* a (001) superlattice of perovskite BaTiO3 and BaZrO3, 3 and 1 cation planes in turn, stress-free, space group Pmc21: r2SCAN+rVV10 (remark: not checked against measurements) effective coordination number of Ti 4.6, largest displacement of Ti from its ideal site 0.24 Å, mean bond length of Zr 2.077 Å, shortest bond of Zr 2.048 Å, effective coordination number of Zr 5.9, largest displacement of Zr from its ideal site 0.06 Å